Calculated properties

Formula	Case	Method	Remark	Surface stress along the cell's 7.55 Å edge (positive if tensile) [N/m]	Surface stress perpendicular to the cell's 7.55 Å edge (positive if tensile) [N/m]	Magnitude of the shear surface stress along the cell's 7.55 Å edge [N/m]
suspended 4-cation-layer-thick TiO2 membrane cut parallel to the (101) plane of anatase (I41/amd)	(2×1) cell, 4 H2O(ads)/39 Å² on each side	r2SCAN+rVV10	not checked against measurements	0.53	0.36	0.09